DFT results

La4BiSeS2 in P2/m, no. 10 by r2SCAN+rVV10 → field gradient Vzz (Bi) -2.09 ×10²¹ V/m², field gradient's asymmetry (Bi) 0.37, quadrupole coupling size (Bi) 21.3 MHz, highest NQR line (Bi) 3.51 MHz, field gradient Vzz (Se) -2.09 ×10²¹ V/m², field gradient's asymmetry (Se) 0.75
CdTcF6 in R-3, no. 148 by r²SCAN → site moments (Tc) 1.74 μB, site moments (F) 0.06 μB